Computed values

Calculations on B at a vacancy trap site in W (Pm-3n) (minimum-energy V_W site, B neighbors: 8 W) with PBEsol on rescaled r2SCAN geometries (remark: not checked against measurements) yield an interstitial B–vacancy binding energy without zero-point correction (positive = attractive) of 3.30 eV and a vacancy trap binding energy for the boron interstitial (attraction positive, r2SCAN ZPVE included) of 3.36 eV.